First-principles data

- ZnCl(a) → Zn(a) + Cl(a) dissociation step on the Mo(110) facet: optB88-vdW//rev-vdW-DF2 (remark: this method puts whole depositions too far uphill) reaction energy (each species adsorbed separately) -0.59 eV
- Ru(0001) surface with a full monolayer of hydrogen adsorbed at fcc sites, reaction HfCl4 → HfCl3* + Cl*, lateral cell area: 1.01 nm²: optB88-vdW//r2SCAN+rVV10 (remark: not checked against measurements) reaction energy (from the separated reactants to the adsorbed products, with the surface annealed) -0.04 eV